K2Hg3Ge2S8 [C2] by DFT (PBE) -> formation energy -0.53 eV/atom
ordered Hf0.5Zr0.5N [C2/m, no. 12], ordered, space group C2/m by LAK -> calculated band gap 0.00 eV